formula, symmetry, case, theory, remark, result
Cd3HgS2Te2, P3m1, +1% uniaxial strain along [0001], r²SCAN, -, "strain energy 0.561 meV/atom; σ (uniaxial, tension positive) 0.597 GPa"
Si5CGe4, I-4m2, +3.6% shear strain between [110] and [001], HSE06, -, strain energy 6.353 meV/atom; shear stress τ 3.018 GPa
Al4N3P, "Pm, no. 6", +3% biaxial strain in the (001) plane, PBEsol, -, strain energy 19.30 meV/atom; mean biaxial stress (tension positive) 8.027 GPa
Zn2STe, P-4m2, -1.6% uniaxial strain along [001], PBEsol, -, "strain energy 1.046 meV/atom; σ (uniaxial, tension positive) -0.738 GPa"
Al3GaP3Sb, "Cm, no. 8", -2% uniaxial strain along [010], GFN1-xTB (tight binding), -, "strain energy 2.795 meV/atom; σ (uniaxial, tension positive) -2.030 GPa"
B5Bi2As2Sb, "R3m, no. 160", +1% biaxial strain in the (0001) plane, r²SCAN, -, strain energy 2.748 meV/atom; mean biaxial stress (tension positive) 2.496 GPa
BaSnF6, R-3m, +2% uniaxial strain along [11-20], LDA, -, "strain energy 1.279 meV/atom; σ (uniaxial, tension positive) 1.692 GPa"
SnHg2SiAs4, "I-4, no. 82", +2% biaxial strain in the (001) plane, SG4, -, strain energy 4.290 meV/atom; mean biaxial stress (tension positive) 1.302 GPa
calcium dioxide (CaO2), "Pna21, no. 33", -2% biaxial strain in the (001) plane, PBEsol, -, strain energy 5.176 meV/atom; mean biaxial stress (tension positive) -3.438 GPa
Sn2CaS3, "I4/mmm, no. 139", +1% uniaxial strain along [100], vdW-DF3-opt2, -, "strain energy 0.508 meV/atom; σ (uniaxial, tension positive) 0.740 GPa"
Sn2LiI5, "C2, no. 5", "+2% uniaxial strain along [100], other dimensions held", PET-OMAD-S+D3(BJ) (machine-learned potential), -, "strain energy 1.264 meV/atom; σ (uniaxial, tension positive) 0.565 GPa"
ZnMg2N2, "I4/mmm, no. 139", -2.4% biaxial strain in the (100) plane, r²SCAN, -, strain energy 16.59 meV/atom; mean biaxial stress (tension positive) -9.589 GPa
RbBrF2, "P63/mmc, no. 194", +1.5% shear strain between [0001] and [1-100], PET-OMat-S (machine-learned potential), -, strain energy -0.014 meV/atom; shear stress τ -0.011 GPa
ordered Sn0.25Ge0.125Si0.625, "P-42m, no. 111", +4.5% uniaxial strain along [110], PET-MAD-S 1.6 (machine-learned potential), -, "strain energy 14.78 meV/atom; σ (uniaxial, tension positive) 4.523 GPa"
AlGaSeS, "P3m1, no. 156", -1% biaxial strain in the (0001) plane, r²SCAN+D3(BJ), -, strain energy 2.099 meV/atom; mean biaxial stress (tension positive) -1.405 GPa
TlAgGeF6, "P312, no. 149", -3% biaxial strain in the (0001) plane, SevenNet-0 (machine-learned potential), -, strain energy 5.975 meV/atom; mean biaxial stress (tension positive) -1.643 GPa
zinc-blende SiGe, F-43m, -1% biaxial strain in the (110) plane, LDA, -, strain energy 2.604 meV/atom; mean biaxial stress (tension positive) -1.951 GPa
10H-carborundum, "P3m1, no. 156", -1% uniaxial strain along [0001], LDA, -, "strain energy 1.798 meV/atom; σ (uniaxial, tension positive) -5.586 GPa"
germanium disulphide (GeS2), "Fdd2, no. 43", -1.6% uniaxial strain along [010], r²SCAN, doubtful: it relaxed to a cell whose proportions differ from the given one's by over 8%, "strain energy 1.110 meV/atom; σ (uniaxial, tension positive) -1.025 GPa"
BiLi2Rb4Sb, "Amm2, no. 38", +3% uniaxial strain along [001], PBEsol, -, "strain energy 1.780 meV/atom; σ (uniaxial, tension positive) 0.484 GPa"
BaHBrCl, "Pm, no. 6", "+1% biaxial strain in the (001) plane, other dimensions held", MACE-MPA-0 (machine-learned potential), -, strain energy 1.089 meV/atom; mean biaxial stress (tension positive) 0.614 GPa
RhAlF6, "R-3, no. 148", "+3% uniaxial strain along [1-100], other dimensions held", MACE-MPA-0+D3(BJ) (machine-learned potential), -, "strain energy 2.497 meV/atom; σ (uniaxial, tension positive) 2.265 GPa"
NaLiTeO4, I-4, +2.4% uniaxial strain along [110], PET-OMAD-S (machine-learned potential), -, "strain energy 0.980 meV/atom; σ (uniaxial, tension positive) 0.730 GPa"
Ti2CuGe, P4/mmm, -1% biaxial strain in the (001) plane, PET-OMat-S (machine-learned potential), -, strain energy 1.082 meV/atom; mean biaxial stress (tension positive) -1.206 GPa
Mg2AsP7, P1, "+2% biaxial strain in the (001) plane, other dimensions held", r²SCAN+D3(BJ), -, strain energy 6.870 meV/atom; mean biaxial stress (tension positive) 2.666 GPa
cubic dicalcium stannide, "Fm-3m, no. 225", +2% uniaxial strain along [001], PET-OMat-S+D3(BJ) (machine-learned potential), -, "strain energy 2.548 meV/atom; σ (uniaxial, tension positive) 1.179 GPa"
ZrGeSb, "P4/nmm, no. 129", -1% uniaxial strain along [001], SevenNet-l3i5 (machine-learned potential), -, "strain energy 0.886 meV/atom; σ (uniaxial, tension positive) -1.340 GPa"
wolframite-type scandium orthoniobate, -, +2% biaxial strain in the (001) plane, CHGNet 0.3.0 (machine-learned potential), -, strain energy 5.894 meV/atom; mean biaxial stress (tension positive) 3.741 GPa
AlGa4P4Sb, "Imm2, no. 44", "-3% biaxial strain in the (001) plane, other dimensions held", LDA, -, strain energy 23.55 meV/atom; mean biaxial stress (tension positive) -6.344 GPa
zinc-blende ZnSe, F-43m, -3% uniaxial strain along [111], r²SCAN, -, "strain energy 6.878 meV/atom; σ (uniaxial, tension positive) -3.080 GPa"
In2Ga2Se3Te, Cm, -1% biaxial strain in the (100) plane, r²SCAN+rVV10, -, strain energy 1.766 meV/atom; mean biaxial stress (tension positive) -1.011 GPa
SC16 gallium monoarsenide, -, +3% uniaxial strain along [001], GFN1-xTB (tight binding), -, "strain energy 5.137 meV/atom; σ (uniaxial, tension positive) 2.475 GPa"